Computed values

## rhombohedral YOCl, sulfur-for-chlorine substitution, site fraction 1/8
rVV10 results
total spin magnetic moment of the cell: 1 μB

## TiSnS$_4$ in P$\bar{3}$m1, neutral sulfur monovacancy (site 1 of 4), supercell size: 36 atoms
rVV10 results
total spin magnetic moment of the cell: 1.953 μB
largest on-site spin moment: 0.468 μB

## inverse Heusler Fe$_2$NiGa, neutral nickel monovacancy, supercell size: 32 atoms
DFT-r2SCAN results
remark: doubtful
total spin magnetic moment of the cell: 42.22 μB

## ordered BaZr$_{0.5}$Ti$_{0.5}$N$_2$ in P4mm, neutral zirconium-on-barium antisite defect (14-fold site), supercell size: 32 atoms
WC results
remark: doubtful
total spin magnetic moment of the cell: 0.416 μB
largest on-site spin moment: 0.053 μB

## CaFeTeO$_6$ in P312, neutral native calcium interstitial, supercell size: 27 atoms
DFT-r2SCAN results
total spin magnetic moment of the cell: 14 μB
largest on-site spin moment: 3.825 μB

## orthorhombic Ba2SiO4 in Pnma, In substituting for Si, 1 in 4
vdW-DF-cx results
total spin magnetic moment of the cell: 0.995 μB
largest on-site spin moment: 0.383 μB

## low-cristobalite AlPO$_4$ in C222$_1$, lead-for-aluminum substitution, site fraction 1/4
DFT (LDA) results
total spin magnetic moment of the cell: 1 μB
largest on-site spin moment: 0.255 μB

## Cs2TeI4 in I4/mmm, Bi substituting for Te, 1 in 4
DFT-r2SCAN results
total spin magnetic moment of the cell: 1 μB
largest on-site spin moment: 0.508 μB

## BiB$_2$O$_4$F in P3$_2$, germanium-for-boron substitution (next to 1 F and 3 O), site fraction 1/6
TM results
total spin magnetic moment of the cell: 1 μB
largest on-site spin moment: 0.268 μB

## MgZn$_6$O$_7$ in Cm, silver-for-zinc substitution (site 3 of 6), site fraction 1/18
vdW-DF2 results
total spin magnetic moment of the cell: 1 μB
largest on-site spin moment: 0.275 μB

## Ga$_4$Al$_2$As$_3$Sb$_3$ in P3m1, neutral aluminum monovacancy (next to 3 As and 1 Sb), supercell size: 36 atoms
DFT-r2SCAN results
remark: doubtful: the moment doesn't fit the electron count, so bands are partly filled on this k-mesh
total spin magnetic moment of the cell: 0.556 μB
largest on-site spin moment: 0.124 μB

## Ge2SiN4 in I-42d, Al substituting for Ge, 12.5% Al
DFT-r2SCAN results
total spin magnetic moment of the cell: 0.999 μB
largest on-site spin moment: 0.071 μB